crystal  symmetry  system  functional  T$_c$ from effective-Hamiltonian MD in feram [K]  polarisation at 425 K from feram molecular dynamics [μC cm⁻²]
perovskite-type rubidium niobate  Amm2  kelvin: 425  dynamics in feram  1140  76.8